Simulation summary

1. Ag2 Pd1 Y3 (space group #164), in the Y3PdZn2 lattice: LDA DOS near E_F (about ±0.2 eV) 0.665 states/eV per atom
2. Cu1 In1 Sn1 (space group #166): PBEsol electrical resistivity at 300 K 8.1 uOhm cm
3. Be1 Bi2 Cs4 (space group #166): PBEsol electron band mass 0.24 m_0
4. Ca2 Cl2 Hg1 O2 (space group #12): r²SCAN+D3(BJ) electron band mass 0.64 m_0